Zn₂Au₄Sc₃ [No. 139] | r2SCAN | shear modulus 45 GPa | Young's modulus 120 GPa
Sr2YSbO6 [P21/c] | r2SCAN | shear modulus 78 GPa | Young's modulus 198 GPa
ZnCo₂Si [No. 225] | r2SCAN | shear modulus 101 GPa | Young's modulus 262 GPa
AlHg₂AgTe₄ [No. 121] | r²SCAN+rVV10 | shear modulus 15 GPa | Young's modulus 40 GPa
Hf4BN3 [Pm-3m] | r2SCAN | shear modulus 178 GPa | Young's modulus 433 GPa
BaB₆ [No. 221] | r2SCAN | shear modulus 139 GPa | Young's modulus 319 GPa [measured: Young's modulus 385.4 GPa (293 K)]
Al₃Dy₂Si₂ [No. 12] | r2SCAN | shear modulus 72 GPa | Young's modulus 173 GPa
CrAlCa₂O₅ [No. 46] | r2SCAN | shear modulus 83 GPa | Young's modulus 210 GPa
NiCoAs₄ [No. 10] | r2SCAN | shear modulus 87 GPa | Young's modulus 213 GPa
ordered PbTe₀.₅S₀.₅ [No. 166] | r2SCAN | shear modulus 28 GPa | Young's modulus 71 GPa
K₆Li₂MnW₆O₂₄·12H₂O [No. 166] | r²SCAN+U+rVV10 | shear modulus 9 GPa | Young's modulus 26 GPa
BeOsW [No. 46] | r2SCAN | shear modulus 176 GPa | Young's modulus 445 GPa
VTiO₃ [No. 148] | r2SCAN | shear modulus 90 GPa | Young's modulus 236 GPa
Co₂₁Mn₂B₆ [No. 225] | r2SCAN | shear modulus 89 GPa | Young's modulus 232 GPa
Cd₂SrP₂ [No. 164] | r2SCAN | shear modulus 37 GPa | Young's modulus 92 GPa
Fe4CoAl [P3m1] | r2SCAN | shear modulus 71 GPa | Young's modulus 187 GPa
Ti₃SiO [No. 63] | r2SCAN | shear modulus 101 GPa | Young's modulus 256 GPa
C₆H₈O₂N₃Cl [No. 14] | r²SCAN+D4 | shear modulus 4 GPa | Young's modulus 11 GPa
Nb₃AlO₉ [No. 15] | r2SCAN | shear modulus 20 GPa | Young's modulus 46 GPa
In₅Pt₁₁ [No. 10] | r2SCAN | shear modulus 65 GPa | Young's modulus 176 GPa
Al₂SiS [No. 122] | r²SCAN+rVV10 | shear modulus 38 GPa | Young's modulus 97 GPa
Ca₂BiO₆As [No. 36] | r2SCAN | shear modulus 32 GPa | Young's modulus 84 GPa
ordered Hg₀.₅Cd₀.₅Te₀.₂₅Se₀.₇₅ [No. 5] | r²SCAN+rVV10 | shear modulus 13 GPa | Young's modulus 37 GPa
orthorhombic Sb₂S₃ | r²SCAN+rVV10 | shear modulus 17 GPa | Young's modulus 42 GPa